First-principles data

Crystal	Symmetry	Functional	Remark	Energy relative to the composition-weighted average of HgS and ZnS in their P3221 forms [meV/atom]
Zn2HgS3	P1, no. 1	PET-MAD-S 1.6+D3(BJ) (machine-learned potential)	doubtful: the cell and its end members may not have kept one structure	47.62